Simulation summary

(101)-oriented alpha-cristobalite SiO$_{2}$ with 4.9 Q3 Si-OH surface sites per nm², band of the symmetric N-C stretch of CH2 bonded to C and N (mixed with the Si-N stretch of N bonded to two C and Si; C-C stretch of CH3 bonded to C; one mode per cell) at the reacting site after the step O-H* + SiMe3(NEt2) → O-SiMe2(NEt2)* + CH4, simulation cell of 1.6 nm² / rev-vdW-DF2 (remark: the product may have lower forms) / mean bond length ⟨r⟩ of the stretching bonds 1.490 Å